{"formula": "Σ9 (771)/(-5-57)[1-10] asymmetric tilt grain boundary in rock-salt MgO", "xc": "r²SCAN", "minimum Mg-Mg separation [Å]": 2.58, "smallest Mg-O interatomic separation [Å]": 1.87, "minimum O-O separation [Å]": 2.61}
{"formula": "Mg at the Σ13 (431)[-111] symmetric tilt grain boundary in bcc Mo", "case": "substituting for Mo, 3.95 solute atoms per nm²", "xc": "r²SCAN", "shortest Mg-Mg contact [Å]": 2.73, "shortest Mg-Mo contact [Å]": 2.81, "Bader charge on the magnesium solute [e]": 1.53, "grain boundary expansion relative to the clean boundary, measured along the boundary normal [Å]": 0.07}